{"formula": "WN", "sg": "Pm-3m", "case": "Cl migration by the interstitial mechanism, at rest Cl takes a site of N and pushes that atom out, under 1 bar of Cl2, as if the solution stayed dilute and no compound formed", "xc": "PBEsol + harmonic transition-state theory on rescaled r²SCAN geometries and vibrations", "remark": "not checked against measurements; the lowest interstitial has a host atom off its site, which may take a high barrier to reach; in the undisturbed crystal it would dissolve less, bind to vacancies much more strongly and perhaps move faster; one saddle of the network is mostly a move of host atoms, with an assumed prefactor; a lower path may have been missed", "common logarithm of the permeability coefficient in atoms per metre per second at 100 °C": -89.3, "common logarithm of the permeability coefficient in atoms per metre per second at 400 °C": -42.0, "common logarithm of the permeability coefficient in atoms per metre per second at 800 °C": -20.0}